DFT results

Crystal, System, Method, Remark, Result
substitutional F at a top-layer Ni site of the Ni-terminated δ-Ni2Si(100) surface, "axis convention b < a < c, F relaxes away from the substitutional site", rev-vdW-DF2, -, vertical position of F above the clean surface's outermost atoms 1.02 Å; F off-centering distance 2.17 Å; shortest F–Si distance 1.64 Å; partial charge on F from Bader analysis -0.84 e; maximal displacement magnitude among host atoms 0.24 Å
F at a subsurface interstitial site of Al-terminated θ-CuAl2(001), "7 F* per cell, areal density 9.6 nm⁻², weakest-binding one moved to its minimum-energy site in the first 2.15 Å under the surface, other F* staying adsorbed", rev-vdW-DF2, "the layer reconstructs the surface, and other reconstructions may be lower; a whole plane shifted sideways, so it may depend on the slab's size; metastable, as a structure with a displaced host atom lies lower", vertical position of F above the clean surface's outermost atoms -1.62 Å; shortest F–Al distance 1.81 Å; distance d_F–F to the nearest neighbouring F of the overlayer 2.83 Å; partial charge on F from Bader analysis -1.02 e
subsurface interstitial F under the Si-terminated CoSi2(111) surface, "the most weakly bound atom of an adsorbed layer of 4.0 F atoms/nm² (2 per cell), with the others left on the surface, most stable site up to 2.58 Å deep", rev-vdW-DF2, "metastable, as a structure with a displaced host atom lies lower", vertical position of F above the clean surface's outermost atoms -2.30 Å; shortest F–Si distance 1.73 Å; shortest F–Co distance 1.94 Å; distance d_F–F to the nearest neighbouring F of the overlayer 5.31 Å; partial charge on F from Bader analysis -0.90 e
subsurface F_i in NiSi2(111) (Si termination), "2.0 F/nm², most stable site at a depth of 2.58–5.16 Å", rev-vdW-DF2, -, vertical position of F above the clean surface's outermost atoms -5.36 Å; shortest F–Si distance 2.37 Å; shortest F–Ni distance 2.78 Å; partial charge on F from Bader analysis -0.91 e
transition state for F diffusion into Mo(110), "1.8 F atoms/nm², between its most stable site on the surface and that 2.15 to 4.3 Å deep", rev-vdW-DF2, -, vertical position of F above the clean surface's outermost atoms -1.95 Å; shortest F–Mo distance 1.98 Å; partial charge on F from Bader analysis -0.81 e
subsurface F interstitial in RhAl(110) (Al/Rh termination), "1.3 F/nm², most stable site at a depth of 2.15–4.3 Å", rev-vdW-DF2, -, vertical position of F above the clean surface's outermost atoms -3.13 Å; shortest F–Al distance 1.78 Å; partial charge on F from Bader analysis -0.99 e
subsurface F interstitial in Al3Sc(111) (Al/Sc termination), "F: 1.1 at./nm², strongest-binding site ≤ 2.15 Å deep", rev-vdW-DF2, -, vertical position of F above the clean surface's outermost atoms -1.26 Å; shortest F–Al distance 1.94 Å; shortest F–Sc distance 2.28 Å; partial charge on F from Bader analysis -1.05 e
F in place of one Mo atom 4.6 Å below the Mo/Si-terminated tetragonal MoSi2(110) surface, F relaxes off the site, rev-vdW-DF2, -, vertical position of F above the clean surface's outermost atoms -4.56 Å; F off-centering distance 1.17 Å; shortest F–Si distance 1.72 Å; partial charge on F from Bader analysis -0.94 e; maximal displacement magnitude among host atoms 0.26 Å
(10-10) face of ruthenium with one fluorine atom incorporated substitutionally in its first atomic layer, F shifts off the site during geometry optimization, rev-vdW-DF2, -, vertical position of F above the clean surface's outermost atoms 1.16 Å; F off-centering distance 2.06 Å; shortest F–Ru distance 2.04 Å; partial charge on F from Bader analysis -0.62 e; maximal displacement magnitude among host atoms 0.10 Å
F_Si defect 2.5 Å beneath the Ni/Si-terminated (111) surface of NiSi, lattice constants ordered b < a < c, rev-vdW-DF2, -, vertical position of F above the clean surface's outermost atoms -2.75 Å; F off-centering distance 0.41 Å; shortest F–Ni distance 2.09 Å; partial charge on F from Bader analysis -0.73 e; maximal displacement magnitude among host atoms 0.28 Å
F in place of one Zr atom 1.1 Å below the Si-terminated ZrSi2(021) surface, "axes c < a < b, F relaxes off the site", rev-vdW-DF2, "metastable, as the impurity lies over 1 eV lower away from the site", vertical position of F above the clean surface's outermost atoms -2.69 Å; F off-centering distance 1.60 Å; shortest F–Si distance 1.71 Å; partial charge on F from Bader analysis -0.92 e; maximal displacement magnitude among host atoms 0.39 Å